Simulation summary

With r²SCAN, we obtain for Nb4VMn5 (P4/mmm) a Nb 4d PDOS at EF (states/eV/Nb atom) of 0.48, a V 3d PDOS at EF (states/eV/V atom) of 0.33 and a Mn 3d PDOS at EF (states/eV/Mn atom) of 0.51. Calculations on EuScIn6 (P4/mmm) with r²SCAN yield a Eu 5d PDOS at EF (states/eV/Eu atom) of 0.49, a Eu 4f PDOS at EF (states/eV/Eu atom) of 0.39, a Sc 3d PDOS at EF (states/eV/Sc atom) of 0.82, an In 5s PDOS at EF (states/eV/In atom) of 0.080 and an In 5p PDOS at EF (states/eV/In atom) of 0.25. Calculations on TiNbGa (P63/mmc) with r²SCAN yield a Ti 3d PDOS at EF (states/eV/Ti atom) of 0.47, a Nb 4d PDOS at EF (states/eV/Nb atom) of 0.59, a Ga 4s PDOS at EF (states/eV/Ga atom) of 0.009 and a Ga 4p PDOS at EF (states/eV/Ga atom) of 0.073. With r²SCAN, we obtain for ZrNi2Pd (P4/mmm) a Zr 4d PDOS at EF (states/eV/Zr atom) of 0.34, a Ni 3d PDOS at EF (states/eV/Ni atom) of 0.28 and a Pd 4d PDOS at EF (states/eV/Pd atom) of 0.042. Calculations on Zr2Cu7 (C2/m) with r²SCAN yield a Zr 4d PDOS at EF (states/eV/Zr atom) of 1.35 and a Cu 3d PDOS at EF (states/eV/Cu atom) of 0.17. With r²SCAN, we obtain for LaNb4O6 (P4/mmm) a La 5d PDOS at EF (states/eV/La atom) of 0.16, a La 4f PDOS at EF (states/eV/La atom) of 0.27, a Nb 4d PDOS at EF (states/eV/Nb atom) of 0.79 and an O 2p PDOS at EF (states/eV/O atom) of 0.087. With r²SCAN, we obtain for Mo3Mn8Ru (P3m1) a Mo 4d PDOS at EF (states/eV/Mo atom) of 1.05, a Mn 3d PDOS at EF (states/eV/Mn atom) of 0.71 and a Ru 4d PDOS at EF (states/eV/Ru atom) of 0.84. Calculations on MgZr3Ti (C2/m) with r²SCAN yield a Zr 4d PDOS at EF (states/eV/Zr atom) of 0.88 and a Ti 3d PDOS at EF (states/eV/Ti atom) of 0.82. With r²SCAN, we obtain for Fe3Ni2Rh2 (C2/m) a Fe 3d PDOS at EF (states/eV/Fe atom) of 0.58, a Ni 3d PDOS at EF (states/eV/Ni atom) of 0.84 and a Rh 4d PDOS at EF (states/eV/Rh atom) of 0.51. With r²SCAN, we obtain for HoRu2Ge2 (I4/mmm) a Ho 5d PDOS at EF (states/eV/Ho atom) of 0.48, a Ru 4d PDOS at EF (states/eV/Ru atom) of 0.58, a Ge 4s PDOS at EF (states/eV/Ge atom) of 0.030 and a Ge 4p PDOS at EF (states/eV/Ge atom) of 0.16. With r²SCAN, we obtain for La2Pd2Cu (Immm) a La 5d PDOS at EF (states/eV/La atom) of 1.14, a La 4f PDOS at EF (states/eV/La atom) of 0.097, a Pd 4d PDOS at EF (states/eV/Pd atom) of 0.18 and a Cu 3d PDOS at EF (states/eV/Cu atom) of 0.11. With r²SCAN, we obtain for LaPtAg2 (Cmcm) a La 5d PDOS at EF (states/eV/La atom) of 0.64, a La 4f PDOS at EF (states/eV/La atom) of 0.069, a Pt 5d PDOS at EF (states/eV/Pt atom) of 0.17 and an Ag 4d PDOS at EF (states/eV/Ag atom) of 0.034. Calculations on ScZrGa4 (Immm) with r²SCAN yield a Sc 3d PDOS at EF (states/eV/Sc atom) of 0.56, a Zr 4d PDOS at EF (states/eV/Zr atom) of 0.55, a Ga 4s PDOS at EF (states/eV/Ga atom) of 0.028 and a Ga 4p PDOS at EF (states/eV/Ga atom) of 0.13. Calculations on Y2Pt4Ge3Si (P-4m2) with r²SCAN yield an Y 4d PDOS at EF (states/eV/Y atom) of 0.67, a Pt 5d PDOS at EF (states/eV/Pt atom) of 0.35, a Ge 4s PDOS at EF (states/eV/Ge atom) of 0.037, a Ge 4p PDOS at EF (states/eV/Ge atom) of 0.37 and a Si 3p PDOS at EF (states/eV/Si atom) of 0.23. Calculations on Fe3Ni2Pt4 (C2/m) with r²SCAN yield a Fe 3d PDOS at EF (states/eV/Fe atom) of 0.56, a Ni 3d PDOS at EF (states/eV/Ni atom) of 0.83 and a Pt 5d PDOS at EF (states/eV/Pt atom) of 0.25. With r²SCAN, we obtain for PaCoGeH (P-6m2) a Pa 6d PDOS at EF (states/eV/Pa atom) of 0.33, a Pa 5f PDOS at EF (states/eV/Pa atom) of 0.51, a Co 3d PDOS at EF (states/eV/Co atom) of 0.27, a Ge 4s PDOS at EF (states/eV/Ge atom) of 0.006, a Ge 4p PDOS at EF (states/eV/Ge atom) of 0.19 and a H 1s PDOS at EF (states/eV/H atom) of 0.007. Calculations on Ca3NbPd12 (P4/mmm) with r²SCAN yield a Ca 3d PDOS at EF (states/eV/Ca atom) of 0.18, a Nb 4d PDOS at EF (states/eV/Nb atom) of 0.99 and a Pd 4d PDOS at EF (states/eV/Pd atom) of 0.39. With r²SCAN, we obtain for SrAg2InGa (Imm2) a Sr 4d PDOS at EF (states/eV/Sr atom) of 0.51, an Ag 4d PDOS at EF (states/eV/Ag atom) of 0.055, an In 5s PDOS at EF (states/eV/In atom) of 0.055, an In 5p PDOS at EF (states/eV/In atom) of 0.40, a Ga 4s PDOS at EF (states/eV/Ga atom) of 0.045 and a Ga 4p PDOS at EF (states/eV/Ga atom) of 0.60. With r²SCAN, we obtain for LaSn2Ge (P4/mmm) a La 5d PDOS at EF (states/eV/La atom) of 0.40, a La 4f PDOS at EF (states/eV/La atom) of 0.21, a Sn 5s PDOS at EF (states/eV/Sn atom) of 0.076, a Sn 5p PDOS at EF (states/eV/Sn atom) of 0.43, a Ge 4s PDOS at EF (states/eV/Ge atom) of 0.067 and a Ge 4p PDOS at EF (states/eV/Ge atom) of 0.51. Calculations on Sc4Pd2PtAu (R-3m) with r²SCAN yield a Sc 3d PDOS at EF (states/eV/Sc atom) of 0.58, a Pd 4d PDOS at EF (states/eV/Pd atom) of 0.19, a Pt 5d PDOS at EF (states/eV/Pt atom) of 0.14 and an Au 5d PDOS at EF (states/eV/Au atom) of 0.087. Calculations on Zr2Ru5ZnSi2 (P4/mbm) with r²SCAN yield a Zr 4d PDOS at EF (states/eV/Zr atom) of 0.46, a Ru 4d PDOS at EF (states/eV/Ru atom) of 0.58, a Zn 3d PDOS at EF (states/eV/Zn atom) of 0.041 and a Si 3p PDOS at EF (states/eV/Si atom) of 0.11. With r²SCAN, we obtain for ZrTi2Au6 (C2/m) a Zr 4d PDOS at EF (states/eV/Zr atom) of 1.07, a Ti 3d PDOS at EF (states/eV/Ti atom) of 1.42 and an Au 5d PDOS at EF (states/eV/Au atom) of 0.086. With r²SCAN, we obtain for Ca3NiCu2 (Pnma) a Ca 3d PDOS at EF (states/eV/Ca atom) of 0.41, a Ni 3d PDOS at EF (states/eV/Ni atom) of 0.49 and a Cu 3d PDOS at EF (states/eV/Cu atom) of 0.072. Calculations on CaCu5-type SrCu5 with r²SCAN yield a Sr 4d PDOS at EF (states/eV/Sr atom) of 0.80 and a Cu 3d PDOS at EF (states/eV/Cu atom) of 0.12.